Compound	Symmetry	Theory	ΔE_f [eV/atom]	experimental value
KB₃O₅	No. 14	LDA	-2.70	K2B6O10 (phase not stated): formation enthalpy = -1107.4 kcal/mol (polycrystal, 298 K, solution calorimetry)
Bi₂Cs₃I₆Cl₃	No. 164	r²SCAN0	-1.33	-
orthorhombic Ca₂Ge	-	BEEF-vdW	-0.61	-
AgGdGe	No. 189	RPBE	-0.62	-
hexagonal GaInO₃	-	SCAN	-1.94	-
CdBiO₂Cl	No. 11	r²SCAN+D3	-1.42	-
InBr	No. 63	PBEsol	-0.62	formation enthalpy = -175.3 kJ/mol (298 K)
HgF	I4/mmm	MACE-MPA-0 (a learned potential that was trained on PBE), at its own relaxed structure and not DFT's	-1.19	formation enthalpy = -485.34 kJ/mol for Hg2F2, or -1.2576 eV/atom (298 K)